Computed values

Task: estimate the hybrid DFT (HSE06) result for a neutral vacant scandium site in ScCuB (#63) (supercell size: 30 atoms, reference: pure elements) (remark: doubtful: it includes the strain energy of another functional's geometry).
Answer: energy of formation 4.46 eV